| crystal | symmetry | method | ΔHf [eV per atom] |
|---|---|---|---|
| Ca4Zn3Sn | R-3m | PET-MAD-S 1.6 (machine-learned potential) | -0.39 |